Calculated properties

## substitutional S on the Al site at the Σ5(210)[001] symmetric tilt grain boundary of CsCl-type RuAl, solute concentration per unit boundary area: 0.84 nm⁻²
DFT (r2SCAN) results
shortest S-Ru distance: 2.29 Å
shortest S-Al distance: 2.70 Å
expansion normal to the boundary, relative to the clean one: -0.01 Å

## S at the (11-21)[1-100] symmetric tilt grain boundary in hcp Ru, substituting for Ru, 2.39 solute atoms per nm²
DFT (r2SCAN) results
shortest S-Ru distance: 2.35 Å
Bader charge of the S solute: -0.57 e
expansion normal to the boundary, relative to the clean one: -0.02 Å